Simulation summary

r2SCAN+rVV10 predicts that La$_{2}$SbO in P4/nmm has a magnetization M of 0.0 μB/atom.
HSE06 hybrid DFT predicts that bixbyite aluminum(III) oxide has a calculated lowest direct bandgap of 7.35 eV. When Al2O3 (α, R-3c) is measured, the band gap is 8.7 eV (single crystal).
r2SCAN+rVV10 gives CdZn$_{3}$Sb$_{8}$(10-3) in P2$_{1}$ (remark: perhaps lowered by a distortion) a surface formation energy of 0.5 J/m2.
r2SCAN+rVV10 predicts that CsGaTe$_{2}$ in P4$_{1}$2$_{1}$2 has a shear modulus of elasticity of 9 GPa and an elastic modulus of 23 GPa.
an independent-particle absorption spectrum (r2SCAN, shifted to HSE06's gap) gives Ca$_{2}$AuO$_{3}$ in C2/m a calculated optical absorption edge minus bandgap of 0.10 eV, a birefringence at a wavelength of 589 nm of 1.583 and an index of refraction at 589 nm of 3.01.
r2SCAN meta-GGA predicts that TlIn2Bi in P4/mmm has a formation enthalpy of 0.0 eV per atom.
r2SCAN+rVV10 predicts that CsBa$_{2}$Ir(041) in Cmcm has a surface formation energy of 0.2 J/m2.
r2SCAN+D4 predicts that GaSiSe in R-3m has a D$_{calc}$ of 4.21 g/cm³ and an energy above the lowest-energy combination of other phases of 3 meV per atom.
HSE06+D3 predicts that tantalum carbosulfide (Ta$_{2}$CS$_{2}$) in P3m1 has a volume per atom of 15 Å3/atom.
G0W0 with the Bethe-Salpeter equation (from r2SCAN) gives Hg$_{5}$S$_{4}$O$_{14}$ in C2 (remark: estimated for the indirect exciton, with the direct one at 3.87 eV) a calculated G0W0+BSE optical gap of 3.79 eV.
r2SCAN meta-GGA gives Fe$_{6}$GeSi in P4/mmm a D$_{calc}$ of 7.77 g/cm³, an energy above the lowest-energy combination of other phases of 40 meV per atom, an atomisation energy per atom of 4.67 eV per atom and a Fermi-level density of states of 0.72 per eV per atom.
r2SCAN meta-GGA predicts that La$_{3}$AgIn$_{2}$Te$_{8}$ in I-42d has a shear modulus of elasticity of 13 GPa and an elastic modulus of 35 GPa.
r2SCAN+U predicts that copper(I) orthovanadate (Cu$_{3}$VO$_{4}$) in Cm has a D$_{calc}$ of 5.51 g/cm³.
G₀W₀@r2SCAN predicts that V$_{2}$CAs in P6$_{3}$/mmc has a hot-electron lifetime at 2 eV (G0W0) of 3.3 fs, an inelastic mean free path (IMFP) of 2 eV electrons from G₀W₀ of 1.0 nm, an inelastic mean free path (IMFP) of 5 eV electrons from G₀W₀ of 0.4 nm, a τ$_{h}$ at 2 eV (G₀W₀) of 5.9 fs and a G0W0 hole inelastic mean free path at 2 eV of 2.5 nm.
r2SCAN+rVV10 with independent particles and HSE06's gap, where absorption reaches 1 per μm gives MgV2S4 in Pnnm (remark: by direct transitions alone, 0.04 eV above the indirect gap) a photon energy at which the absorption coefficient reaches 1 μm⁻¹ of 1.44 eV.
r2SCAN+D4 gives Bi$_{3}$As$_{5}$O$_{12}$ in P1 a D$_{calc}$ of 6.42 g/cm³ and an energy above the lowest-energy combination of other phases of 10 meV per atom.
r2SCAN+U gives Hg$_{3}$NiO$_{5}$(010) in C2/c (non-spin-polarized) an ionization potential (IP) of 5.4 eV.
HSE06 hybrid DFT gives Ti3SnO8 in Immm a calculated bandgap of 3.4 eV.
r2SCAN meta-GGA gives rocksalt thorium nitride in Fm-3m a current spin polarisation (positive for majority spin) of 0.00 %, a min. plasma freq. over all directions of 6.70 eV, a free-carrier plasma frequency along the direction where it is highest of 6.70 eV, a ρλ product of 9.0 10⁻¹⁶ Ω m², a best-axis resistivity scaling figure of merit ρ$_{0}$ × λ of 9.0 10⁻¹⁶ Ω m² and a resistivity scaling figure of merit ρ$_{0}$ × λ (worst axis) of 9.0 10⁻¹⁶ Ω m².
r2SCAN meta-GGA gives BiAlCl$_{6}$ in R3 a shear modulus of elasticity of 6 GPa and an elastic modulus of 14 GPa.
the bands' velocities (r2SCAN, with PBEsol's spin-orbit correction) predicts that Ba3BiO in Pm-3m has a plasma energy ħω_p calculated with r2SCAN, including any SOC shift of 3.32 eV.
r2SCAN+rVV10 predicts that divanadium pentoxide (V$_{2}$O$_{5}$) in P4/nmm has a D$_{calc}$ of 3.44 g/cm³, an energy above the lowest-energy combination of other phases of 6 meV per atom and an atomisation energy per atom of 5.95 eV per atom. Measurements on V2O5 (Pmmn) find a density of 3.35 g/cm³ (298 K) and a cohesive energy of 5.68 eV per atom (atomization enthalpy at 298 K, from measured heats, thermochemical cycle).
r2SCAN meta-GGA gives Lu$_{3}$Mg$_{2}$GaTi$_{2}$O$_{12}$ in I4$_{1}$/acd a shear modulus of elasticity of 78 GPa and an elastic modulus of 201 GPa.
r2SCAN meta-GGA gives Lu$_{2}$CdO$_{4}$(111) in Fd-3m a surface formation energy of 1.5 J/m2.
r2SCAN+rVV10 predicts that GaAl4P5 in Cmc21 has a formation enthalpy of -0.7 eV per atom.
the bands' velocities (r2SCAN, with PBEsol's spin-orbit correction) predicts that Y$_{4}$Te$_{2}$Se$_{3}$ in P-3m1 (spin-orbit: if heavy) has a plasma energy ħω_p calculated with r2SCAN, including any SOC shift of 2.18 eV.
r2SCAN meta-GGA predicts that Be2As2O7 in Pmn21 (temperature: 300) has a r2SCAN Boltzmann-transport lattice thermal conductivity κ$_{l}$ along the best-conducting direction at 300 K of 12.88 W/(m·K), an isotropic average of the lattice thermal conductivity tensor at 300 K without isotopic disorder (phonon Boltzmann equation, r2SCAN meta-GGA) of 9.80 W/(m·K), a relative weight of four-phonon processes in the scattering of heat-conducting phonons at 300 K (r2SCAN Boltzmann transport) of 18.1 %, a MFP below which phonons contribute 50% of κ$_{lat}$ at 300 K (r²SCAN, BTE) of 99.5 nm, an a-axis lattice thermal conductivity at 300 K (r2SCAN, phonon BTE) of 7.61 W/(m·K) and a phonon thermal conductivity along b at 300 K from r²SCAN Boltzmann transport calculations of 8.85 W/(m·K).
anisotropic Eliashberg theory in r2SCAN gives La$_{3}$CuN$_{3}$ in P4/mmm a superconducting transition temperature from anisotropic Eliashberg theory in r2SCAN, including any correction for spin-orbit coupling of 0.0 K.
an independent-particle absorption spectrum (r2SCAN+rVV10, shifted to HSE06's gap) predicts that InBO$_{2}$ in P-6m2 has a calculated optical absorption edge minus bandgap of 0.60 eV, a birefringence at a wavelength of 589 nm of 0.465 and an index of refraction at 589 nm of 2.59.
r2SCAN meta-GGA gives BaCu3AuTe2 (013) in P2_1/m a surface formation energy of 0.5 J/m2.
HSE06 hybrid DFT predicts that Ru$_{2}$B in P4$_{2}$/mnm has a largest atomic magnetic moment of 1.29 μ_B and a spontaneous magnetization of 0.94 T.
DFT (PBEsol) predicts that Sc3B3N in P-3m1 has a magnetization M of 0.0 μB/atom.